Calculated properties

crystal	space group	case	method	remark	result	measured
Al₃GaS₄I₄	Cm	-	r2SCAN+D3(BJ)	-	harmonic mean of the directional hole effective masses 0.792 m_e; G_VRH 12.66 GPa; E_VRH 30.88 GPa; mixing energy relative to GaSI and AlSI in the Pmn21 structure 0.667 meV per atom; ν_VRH 0.219	-
rutile germanium dioxide	-	Rh(Ge), 1 in 8	DD-RSH-CAM	-	theoretical electronic gap between occupied and empty levels 3.736 eV; net spin magnetic moment per cell 1 μB	-
AgNi2GaF8	Cmmm	(010) surface, 10.1 Å film	r2SCAN+rVV10	-	theoretical electronic band gap 1.47 eV	-
In₂GaN₃	C222₁	-	HSE06	-	theoretical largest E_g near the Fermi energy 1.122 eV; theoretical electronic gap between occupied and empty levels 1.122 eV	-
ScZr₂In₃	Cmmm	(100)-oriented surface, 13.2 Å film	LDA	-	work function 4.06 eV	-
α-boron	-	(101̄1)-oriented surface, 8.0 Å film	LDA	-	work function 4.97 eV	B (phase not stated): work function 4.5 eV (photoelectric)
Sb₁₀Se₃	R3̄m	v(Sb)⁰ (site 3 of 5), 52-atom cell	r2SCAN+D3(BJ)-ATM	-	mean density of states in a window of roughly ±0.4 eV centred on E_F 0.214 states/eV per atom	-
Ti₃InN	R3̄m	Ag(Ti), 1 in 21	r2SCAN	-	unit-cell edge length a 5.998 Å; lattice parameter c 7.270 Å; avg. dopant–NN distance (2 neighbors) 2.330 Å; per-atom volume change ΔV/V_0 0.918 %	-
In₃Ga₃STe₅	-	Te(S)⁰ in a sheet, 60-atom cell	r2SCAN	doubtful	E_vac − E_CBM 3.83 eV	-
La₄Zn₄Si₃Ge	Imm2	-	PET-OMAD-S (machine-learned potential)	-	ΔH_f -0.64 eV atom⁻¹	-
ScIn₂AlN₄	I4̄	(100)-oriented surface, 12.0 Å film	HSE06	-	ionization potential (IP) 5.70 eV	-
Sc6Ag5Cu	Immm	neutral Ag-on-Sc antisite (next to 7 Ag, 1 Cu and 6 Sc), 24-atom cell, from the pure elements	SevenNet-0 (machine-learned potential)	-	defect formation energy 0.20 eV	-
Sc₃RhAl₃Si₂	P6̄2m	(101̄0)-oriented surface, 17.1 Å film	r2SCAN+rVV10	-	surface energy γ 1.73 J/m^2	-
NbWPd2Si2	P21/m	(010) surface, 3.7 Å film	PBEsol	-	theoretical electronic band gap 0.00 eV	-
Al2MoO6	P42/mnm	(001) surface, 12.9 Å film	HSE06	-	ionization potential (IP) 6.13 eV	-
Ba₂MgCu₃As₄	P4̄m2	v(Cu)⁰ (5-fold site), 30-atom cell, from the pure elements	r2SCAN+rVV10+SOC	doubtful: it includes the strain energy of another functional's geometry	defect formation energy 0.62 eV	-